the gas-phase reaction Sb(NMe2)3 + NH3 → Sb(NH2)(NMe2)2 + HNMe2 was studied in transition-state theory on ωB97M-V//PBE0-D3(BJ) (remark: not checked against measurements; the barrier from the reactants' complex may be much higher), where its log10 of the rate per molecule in s⁻¹ under 100 Pa of the co-reactant (200 °C) equals -6.6, its log10 of the rate per molecule in s⁻¹ under 100 Pa of the co-reactant (300 °C) equals -5.0 and its log10 of the rate per molecule in s⁻¹ under 100 Pa of the co-reactant (400 °C) equals -3.9.

the gas-phase reaction Ge2H6 + HF → GeH2(GeH3)F + H2 was studied in transition-state theory on ωB97M(2)//PBE0-D3(BJ) (remark: not checked against measurements; the barrier from the reactants' complex may be much higher), where its log10 of the rate per molecule in s⁻¹ under 100 Pa of the co-reactant (200 °C) equals -13.9, its log10 of the rate per molecule in s⁻¹ under 100 Pa of the co-reactant (300 °C) equals -10.8 and its log10 of the rate per molecule in s⁻¹ under 100 Pa of the co-reactant (400 °C) equals -8.6.

the gas-phase reaction TiCp2Me2 + NH3 → TiCp2Me(NH2) + CH4 was studied in transition-state theory on ωB97M(2)//PBE0-D3(BJ) (remark: not checked against measurements; the barrier from the reactants' complex may be much higher), where its log10 of the rate per molecule in s⁻¹ under 100 Pa of the co-reactant (200 °C) equals -12.2, its log10 of the rate per molecule in s⁻¹ under 100 Pa of the co-reactant (300 °C) equals -9.7 and its log10 of the rate per molecule in s⁻¹ under 100 Pa of the co-reactant (400 °C) equals -7.9.

the gas-phase reaction Ta(NtBu)(NEtMe)3 + SiH4 → Ta(NtBu)H(NEtMe)2 + SiH3(NEtMe) was studied in transition-state theory on PBE0-D3(BJ) (remark: not checked against measurements; the saddle lies below the separated products), where its log10 of the rate per molecule in s⁻¹ under 100 Pa of the co-reactant (200 °C) equals -2.9, its log10 of the rate per molecule in s⁻¹ under 100 Pa of the co-reactant (300 °C) equals -2.1 and its log10 of the rate per molecule in s⁻¹ under 100 Pa of the co-reactant (400 °C) equals -1.6.

the gas-phase reaction MoO2Br2 + H2 → MoO2HBr + HBr was studied in transition-state theory on r2SCAN-D4//PBE0-D3(BJ) (remark: not checked against measurements), where its log10 of the rate per molecule in s⁻¹ under 100 Pa of the co-reactant (200 °C) equals -12.0, its log10 of the rate per molecule in s⁻¹ under 100 Pa of the co-reactant (300 °C) equals -9.1 and its log10 of the rate per molecule in s⁻¹ under 100 Pa of the co-reactant (400 °C) equals -7.2.

Within transition-state theory on ωB97M(2)//PBE0-D3(BJ), the gas-phase reaction Nb(NtBu)(NEt2)3 + HF → Nb(NtBu)F(NEt2)2 + HNEt2 (remark: not checked against measurements; the reactants first form a complex; the barrier from the reactants' complex may be much higher) is found to have a log10 of the rate per molecule in s⁻¹ under 100 Pa of the co-reactant (200 °C) of 6.0, a log10 of the rate per molecule in s⁻¹ under 100 Pa of the co-reactant (300 °C) of 5.3 and a log10 of the rate per molecule in s⁻¹ under 100 Pa of the co-reactant (400 °C) of 4.9.

the gas-phase reaction Sb(OMe)3 + NH3 → Sb(NH2)(OMe)2 + MeOH was studied in transition-state theory on r2SCAN-D4//PBE0-D3(BJ) (remark: not checked against measurements; the barrier from the reactants' complex may be much higher), where its log10 of the rate per molecule in s⁻¹ under 100 Pa of the co-reactant (200 °C) equals -2.4, its log10 of the rate per molecule in s⁻¹ under 100 Pa of the co-reactant (300 °C) equals -1.6 and its log10 of the rate per molecule in s⁻¹ under 100 Pa of the co-reactant (400 °C) equals -1.0.

Within transition-state theory on r2SCAN-D4//PBE0-D3(BJ), the gas-phase reaction MoCl6 + NH3 → MoCl5(NH2) + HCl (remark: not checked against measurements; the barrier from the reactants' complex may be much higher) is found to have a log10 of the rate per molecule in s⁻¹ under 100 Pa of the co-reactant (200 °C) of -2.0, a log10 of the rate per molecule in s⁻¹ under 100 Pa of the co-reactant (300 °C) of -1.0 and a log10 of the rate per molecule in s⁻¹ under 100 Pa of the co-reactant (400 °C) of -0.3.

Within transition-state theory on r2SCAN-D4//PBE0-D3(BJ), the gas-phase reaction IrCp(CO)2 + NH3 → Ir(NH2)(CO)2 + CpH (remark: not checked against measurements; the saddle lies below the separated products; the barrier from the reactants' complex may be much higher) is found to have a log10 of the rate per molecule in s⁻¹ under 100 Pa of the co-reactant (200 °C) of -8.5, a log10 of the rate per molecule in s⁻¹ under 100 Pa of the co-reactant (300 °C) of -6.7 and a log10 of the rate per molecule in s⁻¹ under 100 Pa of the co-reactant (400 °C) of -5.3.

Within transition-state theory on PBE0-D3(BJ)//ωB97M-V, the gas-phase reaction Zr(MeCp)2Me(OMe) + NH3 → Zr(MeCp)2Me(NH2) + MeOH (remark: not checked against measurements; the saddle lies below the separated products; the barrier from the reactants' complex may be much higher) is found to have a log10 of the rate per molecule in s⁻¹ under 100 Pa of the co-reactant (200 °C) of -5.9, a log10 of the rate per molecule in s⁻¹ under 100 Pa of the co-reactant (300 °C) of -4.6 and a log10 of the rate per molecule in s⁻¹ under 100 Pa of the co-reactant (400 °C) of -3.8.

the gas-phase reaction Rh(allyl)(CO)2 + NH3 → Rh(NH2)(CO)2 + propene was studied in transition-state theory on ωB97M-V//PBE0-D3(BJ) (remark: not checked against measurements; the saddle lies below the separated products; the barrier from the reactants' complex may be much higher), where its log10 of the rate per molecule in s⁻¹ under 100 Pa of the co-reactant (200 °C) equals -7.4, its log10 of the rate per molecule in s⁻¹ under 100 Pa of the co-reactant (300 °C) equals -5.7 and its log10 of the rate per molecule in s⁻¹ under 100 Pa of the co-reactant (400 °C) equals -4.4.

Within transition-state theory on ωB97M-V//PBE0-D3(BJ), the gas-phase reaction As(OtBu)3 + NH3 → As(NH2)(OtBu)2 + tBuOH (remark: not checked against measurements; the barrier from the reactants' complex may be much higher) is found to have a log10 of the rate per molecule in s⁻¹ under 100 Pa of the co-reactant (200 °C) of -15.4, a log10 of the rate per molecule in s⁻¹ under 100 Pa of the co-reactant (300 °C) of -12.4 and a log10 of the rate per molecule in s⁻¹ under 100 Pa of the co-reactant (400 °C) of -10.2.

Within transition-state theory on CCSD(T)//PBE0-D3(BJ), the gas-phase reaction SeBr2 + H2O → SeBr(OH) + HBr (remark: not checked against measurements; the barrier from the reactants' complex may be much higher) is found to have a log10 of the rate per molecule in s⁻¹ under 100 Pa of the co-reactant (200 °C) of -8.8, a log10 of the rate per molecule in s⁻¹ under 100 Pa of the co-reactant (300 °C) of -6.8 and a log10 of the rate per molecule in s⁻¹ under 100 Pa of the co-reactant (400 °C) of -5.4.

the gas-phase reaction MoO2(iPr-amd)2 + H2 → MoO2H(iPr-amd) + HiPr-amd (iPr-amd: N,N'-diisopropylacetamidinato) was studied in transition-state theory on PBE0-D3(BJ) (remark: not checked against measurements), where its log10 of the rate per molecule in s⁻¹ under 100 Pa of the co-reactant (200 °C) equals -10.8, its log10 of the rate per molecule in s⁻¹ under 100 Pa of the co-reactant (300 °C) equals -8.3 and its log10 of the rate per molecule in s⁻¹ under 100 Pa of the co-reactant (400 °C) equals -6.6.

the gas-phase reaction Ta(OMe)5 + H2O → Ta(OH)(OMe)4 + MeOH was studied in transition-state theory on ωB97M(2)//PBE0-D3(BJ) (remark: not checked against measurements; the saddle lies below the separated products; the reactants first form a complex; the barrier from the reactants' complex may be much higher), where its log10 of the rate per molecule in s⁻¹ under 100 Pa of the co-reactant (200 °C) equals 3.5, its log10 of the rate per molecule in s⁻¹ under 100 Pa of the co-reactant (300 °C) equals 3.2 and its log10 of the rate per molecule in s⁻¹ under 100 Pa of the co-reactant (400 °C) equals 3.0.

the gas-phase reaction RuF3 + SiH4 → RuHF2 + SiH3F was studied in transition-state theory on ωB97M-V//PBE0-D3(BJ) (remark: not checked against measurements; the reactants first form a complex; oxidative addition wasn't searched), where its log10 of the rate per molecule in s⁻¹ under 100 Pa of the co-reactant (200 °C) equals 6.5, its log10 of the rate per molecule in s⁻¹ under 100 Pa of the co-reactant (300 °C) equals 5.9 and its log10 of the rate per molecule in s⁻¹ under 100 Pa of the co-reactant (400 °C) equals 5.5.

Within transition-state theory on ωB97M-V//PBE0-D3(BJ), the gas-phase reaction Nb(NtBu)(NEt2)3 + H2O → Nb(NtBu)(NEt2)2(OH) + HNEt2 (remark: not checked against measurements; the reactants first form a complex; the barrier from the reactants' complex may be much higher) is found to have a log10 of the rate per molecule in s⁻¹ under 100 Pa of the co-reactant (200 °C) of 1.7, a log10 of the rate per molecule in s⁻¹ under 100 Pa of the co-reactant (300 °C) of 1.7 and a log10 of the rate per molecule in s⁻¹ under 100 Pa of the co-reactant (400 °C) of 1.7.

the gas-phase reaction HfCl4 + HF → HfFCl3 + HCl was studied in transition-state theory on PBE0-D3(BJ) (remark: not checked against measurements; the reactants first form a complex; the barrier from the reactants' complex may be much higher), where its log10 of the rate per molecule in s⁻¹ under 100 Pa of the co-reactant (200 °C) equals 3.3, its log10 of the rate per molecule in s⁻¹ under 100 Pa of the co-reactant (300 °C) equals 3.4 and its log10 of the rate per molecule in s⁻¹ under 100 Pa of the co-reactant (400 °C) equals 3.4.

Within transition-state theory on CCSD(T)//PBE0-D3(BJ), the gas-phase reaction In(NMe2)3 + NH3 → In(NH2)(NMe2)2 + HNMe2 (remark: not checked against measurements; the saddle lies below the separated products; the reactants first form a complex; the barrier from the reactants' complex may be much higher) is found to have a log10 of the rate per molecule in s⁻¹ under 100 Pa of the co-reactant (200 °C) of 4.1, a log10 of the rate per molecule in s⁻¹ under 100 Pa of the co-reactant (300 °C) of 3.9 and a log10 of the rate per molecule in s⁻¹ under 100 Pa of the co-reactant (400 °C) of 3.7.

the gas-phase reaction Pt(iPr-amd)2 + H2O → Pt(OH)(iPr-amd) + HiPr-amd (iPr-amd: N,N'-diisopropylacetamidinato) was studied in transition-state theory on ωB97M-V//PBE0-D3(BJ) (remark: not checked against measurements; the saddle lies below the separated products; the barrier from the reactants' complex may be much higher), where its log10 of the rate per molecule in s⁻¹ under 100 Pa of the co-reactant (200 °C) equals -5.6, its log10 of the rate per molecule in s⁻¹ under 100 Pa of the co-reactant (300 °C) equals -4.3 and its log10 of the rate per molecule in s⁻¹ under 100 Pa of the co-reactant (400 °C) equals -3.4.

the gas-phase reaction Ru(allyl)2(CO)2 + NH3 → Ru(allyl)(NH2)(CO)2 + propene was studied in transition-state theory on r2SCAN-D4//PBE0-D3(BJ) (remark: not checked against measurements; the saddle lies below the separated products; the barrier from the reactants' complex may be much higher), where its log10 of the rate per molecule in s⁻¹ under 100 Pa of the co-reactant (200 °C) equals -3.2, its log10 of the rate per molecule in s⁻¹ under 100 Pa of the co-reactant (300 °C) equals -2.2 and its log10 of the rate per molecule in s⁻¹ under 100 Pa of the co-reactant (400 °C) equals -1.6.

the gas-phase reaction TiCp2Me2 + HF → TiCp2MeF + CH4 was studied in transition-state theory on PBE0-D3(BJ) (remark: not checked against measurements; the barrier from the reactants' complex may be much higher), where its log10 of the rate per molecule in s⁻¹ under 100 Pa of the co-reactant (200 °C) equals -0.6, its log10 of the rate per molecule in s⁻¹ under 100 Pa of the co-reactant (300 °C) equals -0.1 and its log10 of the rate per molecule in s⁻¹ under 100 Pa of the co-reactant (400 °C) equals 0.3.

Within transition-state theory on ωB97M-V//PBE0-D3(BJ), the gas-phase reaction CoBr2 + SiH4 → CoHBr + SiH3Br (remark: not checked against measurements; the saddle lies below the separated products; oxidative addition wasn't searched) is found to have a log10 of the rate per molecule in s⁻¹ under 100 Pa of the co-reactant (200 °C) of -5.0, a log10 of the rate per molecule in s⁻¹ under 100 Pa of the co-reactant (300 °C) of -3.4 and a log10 of the rate per molecule in s⁻¹ under 100 Pa of the co-reactant (400 °C) of -2.3.

Within transition-state theory on ωB97M-V//PBE0-D3(BJ), the gas-phase reaction WF4 + H2 → WHF3 + HF (remark: not checked against measurements; spin-contaminated; the products need a change of spin; oxidative addition wasn't searched) is found to have a log10 of the rate per molecule in s⁻¹ under 100 Pa of the co-reactant (200 °C) of -10.5, a log10 of the rate per molecule in s⁻¹ under 100 Pa of the co-reactant (300 °C) of -7.9 and a log10 of the rate per molecule in s⁻¹ under 100 Pa of the co-reactant (400 °C) of -6.1.

Within transition-state theory on ωB97M(2)//PBE0-D3(BJ), the gas-phase reaction Ti(C5Me5)(OMe)3 + HF → TiF(OMe)3 + C5Me5H (remark: not checked against measurements; the barrier from the reactants' complex may be much higher) is found to have a log10 of the rate per molecule in s⁻¹ under 100 Pa of the co-reactant (200 °C) of -6.8, a log10 of the rate per molecule in s⁻¹ under 100 Pa of the co-reactant (300 °C) of -5.2 and a log10 of the rate per molecule in s⁻¹ under 100 Pa of the co-reactant (400 °C) of -4.0.

Within transition-state theory on r2SCAN-D4//PBE0-D3(BJ), the gas-phase reaction SiH3(NEt2) + NH3 → SiH3(NH2) + HNEt2 (remark: not checked against measurements; the barrier from the reactants' complex may be much higher) is found to have a log10 of the rate per molecule in s⁻¹ under 100 Pa of the co-reactant (200 °C) of -9.1, a log10 of the rate per molecule in s⁻¹ under 100 Pa of the co-reactant (300 °C) of -7.2 and a log10 of the rate per molecule in s⁻¹ under 100 Pa of the co-reactant (400 °C) of -5.9.

the gas-phase reaction Ni(MeCp)2 + HF → Ni(MeCp)F + MeCpH was studied in transition-state theory on PBE0-D3(BJ) (remark: not checked against measurements; the saddle lies below the separated products; the barrier from the reactants' complex may be much higher), where its log10 of the rate per molecule in s⁻¹ under 100 Pa of the co-reactant (200 °C) equals -2.7, its log10 of the rate per molecule in s⁻¹ under 100 Pa of the co-reactant (300 °C) equals -1.7 and its log10 of the rate per molecule in s⁻¹ under 100 Pa of the co-reactant (400 °C) equals -1.0.

Within transition-state theory on CCSD(T)//PBE0-D3(BJ), the gas-phase reaction PI3 + NH3 → PI2(NH2) + HI (remark: not checked against measurements; the barrier from the reactants' complex may be much higher) is found to have a log10 of the rate per molecule in s⁻¹ under 100 Pa of the co-reactant (200 °C) of -1.4, a log10 of the rate per molecule in s⁻¹ under 100 Pa of the co-reactant (300 °C) of -0.6 and a log10 of the rate per molecule in s⁻¹ under 100 Pa of the co-reactant (400 °C) of -0.1.

the gas-phase reaction Sn(iPr)(NMe2)3 + H2O → Sn(NMe2)3(OH) + C3H8 was studied in transition-state theory on r2SCAN-D4//PBE0-D3(BJ) (remark: not checked against measurements; the barrier from the reactants' complex may be much higher), where its log10 of the rate per molecule in s⁻¹ under 100 Pa of the co-reactant (200 °C) equals -10.6, its log10 of the rate per molecule in s⁻¹ under 100 Pa of the co-reactant (300 °C) equals -8.2 and its log10 of the rate per molecule in s⁻¹ under 100 Pa of the co-reactant (400 °C) equals -6.6.

the gas-phase reaction Rh(iPr-amd)(cod) + H2 → RhH(cod) + HiPr-amd (cod: 1,5-cyclooctadiene, iPr-amd: N,N'-diisopropylacetamidinato) was studied in transition-state theory on PBE0-D3(BJ) (remark: not checked against measurements; the saddle lies below the separated products; oxidative addition wasn't searched), where its log10 of the rate per molecule in s⁻¹ under 100 Pa of the co-reactant (200 °C) equals -3.5, its log10 of the rate per molecule in s⁻¹ under 100 Pa of the co-reactant (300 °C) equals -2.3 and its log10 of the rate per molecule in s⁻¹ under 100 Pa of the co-reactant (400 °C) equals -1.4.

the gas-phase reaction InMe2(OiPr) + H2O → InMe2(OH) + iPrOH was studied in transition-state theory on PBE0-D3(BJ) (remark: not checked against measurements; the saddle lies below the separated products; the reactants first form a complex; the barrier from the reactants' complex may be much higher), where its log10 of the rate per molecule in s⁻¹ under 100 Pa of the co-reactant (400 °C) equals 6.3.

the gas-phase reaction Sn(OiPr)4 + HF → SnF(OiPr)3 + iPrOH was studied in transition-state theory on ωB97M-V//PBE0-D3(BJ) (remark: not checked against measurements; the saddle lies below the separated products; the reactants first form a complex; the barrier from the reactants' complex may be much higher), where its log10 of the rate per molecule in s⁻¹ under 100 Pa of the co-reactant (200 °C) equals 6.2, its log10 of the rate per molecule in s⁻¹ under 100 Pa of the co-reactant (300 °C) equals 5.7 and its log10 of the rate per molecule in s⁻¹ under 100 Pa of the co-reactant (400 °C) equals 5.3.